Computed values

At the HSE06-D3(BJ)//r2SCAN+rVV10 with a CCSD(T) cluster correction level, the reaction O-SnMe3* + NH3 → O-SnMe2(NH2)* + CH4 (co-reactant's ligand exchange; following O-H* + SnMe4 → O-SnMe3* + CH4; the grafted Sn is bonded to one O of the surface) on (101) face of α-cristobalite (SiO2) bearing 4.9 single silanols (≡Si–OH) per square nanometre (periodic cell with a 1.63 nm² cross section) (remark: not checked against measurements) shows an adsorption energy E_ads of the reactant (negative = exothermic) of -0.60 eV, a reaction energy from separated reactants to separated products of -0.51 eV, a pre-desorption reaction energy E_rxn (vs. separated reactants) of -0.65 eV and a desorption energy of the gas-phase product of 0.13 eV. At the HSE06-D3(BJ)//r2SCAN+rVV10 level, the reaction CH3(g) + H* → CH4(g) (abstraction by a radical) at a surface Ge atom on H-passivated Ge(001)-(2×1) (2.56 nm² slab cell) (remark: not checked against measurements) shows an E_ads before reaction (negative = bound) of -0.18 eV, a reaction energy from separated reactants to separated products of -1.61 eV, a pre-desorption reaction energy, from separated reactants to adsorbed products of -1.78 eV and a desorption energy of the gaseous product of 0.17 eV. According to HSE06-D3(BJ)//r2SCAN+rVV10, the reaction SiH(NMe2)3 → SiH(NMe2)2* + NMe2* (dissociative adsorption) on bare α-Al2O3(0001) (1.37 nm² cell) (remark: not checked against measurements) has an adsorption energy E_ads of the reactant (negative = exothermic) of -2.66 eV and a reaction energy from infinitely separated reactants to the product, best site found of -3.27 eV. At the HSE06-D3(BJ)//r2SCAN+rVV10 level, the reaction AsH2C(CH3)3(g) + CH3* → AsHC(CH3)3* + CH4(g) (exchange with a surface group; the molecule's H atom bonds to the surface group's C atom, and the rest of the molecule stays on the surface) at a surface Ga atom on otherwise clean (110)-oriented GaSb surface (co-adsorbed H on an adjacent Sb, slab supercell with 1.58 nm² surface area per side) (remark: not checked against measurements) shows an E_ads before reaction (negative = bound) of -1.33 eV, a reaction energy from separated reactants to separated products of -1.10 eV, a pre-desorption reaction energy, from separated reactants to adsorbed products of -1.36 eV and a desorption energy of the gaseous product of 0.25 eV. According to r2SCAN+rVV10, the reaction N-GaMe2* + N2H4 → N-GaMe(NHNH2)* + CH4 (co-reactant's ligand exchange; following N-H* + GaMe3 → N-GaMe2* + CH4; the grafted Ga is bonded to one N and one NH2 of the surface) on GaN(10-10), with one NH2 on each top Ga and one H on each top N (0.99 nm² cell) (remark: not checked against measurements) has an adsorption energy E_ads of the reactant (negative = exothermic) of -0.67 eV, a reaction energy from separated reactants to separated products of -0.81 eV, a pre-desorption reaction energy E_rxn (vs. separated reactants) of -1.02 eV and a desorption energy of the gas-phase product of 0.21 eV. According to r2SCAN+rVV10, the reaction SiH2Cl2(g) + NH2* → NH(SiH2Cl)* + HCl(g) (exchange with a surface group; the two bonds swap partners) at a surface In atom on otherwise H-covered InN(0001) (H on three top atoms in four, a neighbouring In bears H, 1.30 nm² cell) (remark: not checked against measurements; the surface rearranged as it relaxed) has an E_ads before reaction (negative = bound) of -0.68 eV, a reaction energy from separated reactants to separated products of 0.03 eV, a pre-desorption reaction energy, from separated reactants to adsorbed products of -0.15 eV and a desorption energy of the gaseous product of 0.17 eV. According to HSE06-D3(BJ)//r2SCAN+rVV10, the reaction O-W(NtBu)2(NMe2)* + H2O → O-W(NtBu)2(OH)* + HNMe2 (co-reactant's ligand exchange; following O-H* + W(NtBu)2(NMe2)2 → O-W(NtBu)2(NMe2)* + HNMe2; the grafted W is bonded to two O of the surface) on hydroxylated monoclinic HfO2(-111), with 2.3 terminal OH and 2.3 bridging OH per nm² (1.31 nm² cell) (remark: not checked against measurements) has an E_ads before reaction (negative = bound) of -1.22 eV, a reaction energy from separated reactants to separated products of -0.26 eV, an energy of the separated products relative to the separated reactants, at the best site found of -0.40 eV, a pre-desorption reaction energy, from separated reactants to adsorbed products of -0.89 eV and a desorption energy of the gaseous product of 0.64 eV. According to HSE06-D3(BJ)//r2SCAN+rVV10, the reaction Ga(C2H5)3(g) → Ga(C2H5)2* + C2H5* (dissociative adsorption; Ga(C2H5)2 goes to the Sb atom and C2H5 to the In atom) at two bonded surface atoms (bare In and bare Sb) on clean InSb(110) (1.80 nm² cell) (remark: not checked against measurements) has an E_ads before reaction (negative = bound) of -1.09 eV and a reaction energy ΔE, separated reactants → product of -1.32 eV. At the HSE06-D3(BJ)//r2SCAN+rVV10 level, the ligand transfer F* + SiCl4 → Cl* + SiFCl3, which hands Cl to the added Zn atom (originally bonded to 5 F) on ZnF2(110) with an extra ZnF2 formula unit (lateral cell area of 1.65 nm²) (remark: not checked against measurements) shows an E_ads before reaction (negative = bound) of -0.74 eV, an energy of the adsorbed product state with respect to the separated reactants of -1.46 eV and a ΔE_rxn (separated reactants → separated products, lowest-energy surface configuration found) of -0.96 eV. At the rev-vdW-DF2//r2SCAN+rVV10 level, the etch step (*Si)3SiF + NF3(g) → (*Si)2SiF2 + *Si(NF2) (NF3 breaking the Si-Si back bond) on F-terminated Si(111) with one F per top-layer Si atom (lateral cell area of 1.15 nm²) (remark: not checked against measurements) shows an E_ads before reaction (negative = bound) of -0.12 eV and a reaction energy ΔE = E(product) − E(separated reactants), most favorable site found of -1.11 eV. According to r2SCAN+rVV10, the etch step (*N)2(*NH)SiF + Cl(g) → (*N)2SiClF + *NH• (Cl• breaking the Si-N back bond (to *NH), from the Si side) on β-Si3N4(0001) with 6.0 F and 6.0 NH per nm² (1.50 nm² cell) (remark: not checked against measurements; the gas has taken charge in one state, which semilocal DFT tends to put too low; without the halogen atom's spin-orbit coupling) has an E_ads before reaction (negative = bound) of -0.50 eV. At the rev-vdW-DF2//r2SCAN+rVV10 level, the ligand transfer O* + BF3 → O-BF2* + F*, which hands F to a top Zr atom (originally bonded to 6 O) on bare monoclinic ZrO2(-111) (1.33 nm² cell) (remark: not checked against measurements) shows an E_ads before reaction (negative = bound) of -2.10 eV. According to r2SCAN+rVV10, the etch step (*C)3CH + HCl(g) → (*C)2CHCl + *CH (HCl breaking the C-C back bond) on H-terminated diamond(111), one H per top-layer C atom (periodic slab with a lateral area of 0.88 nm²) (remark: not checked against measurements) has an adsorption energy E_ads before reaction (negative = exothermic) of -0.15 eV. At the rev-vdW-DF2//r2SCAN+rVV10 level, the reaction PH3(g) → PH2* + H* (dissociative adsorption; PH2 goes to the B atom and H to the Ge atom) at the two atoms of one dimer (bare Ge and bare B) on clean Ge(001)-2×1 (2.56 nm² cell) (remark: not checked against measurements) shows an E_ads before reaction (negative = bound) of -1.19 eV, a reaction energy ΔE, separated reactants → product of -1.29 eV and an E_rxn at the most stable site found (product vs. separated reactants) of -1.54 eV. At the HSE06-D3(BJ)//r2SCAN+rVV10 level, the etch step *Ga + *PH2 + HCl(g) → *Ga-Cl + PH3(g) (HCl turning PH2 into PH3; once the site has reacted with 2 HCl) on clean (110) surface of GaP (lateral cell area of 1.25 nm²) (remark: not checked against measurements) shows an E_ads before reaction (negative = bound) of -0.45 eV, a reaction energy from the separated reactants to the separated products of 0.88 eV, an E_rxn at the best site found, isolated reactants to isolated products of -0.53 eV and an energy of the adsorbed product state with respect to the separated reactants of -0.32 eV. At the r2SCAN+rVV10 level, the ligand transfer O* + PF5 → O-PF4* + F*, which hands F to a top Sn atom (originally bonded to 5 O) on clean rutile SnO2(110) surface (lateral cell area of 1.29 nm²) (remark: not checked against measurements; sensitive to the slab's thickness) shows an E_ads before reaction (negative = bound) of -1.83 eV and a ΔE_rxn (separated reactants → product) of -1.82 eV.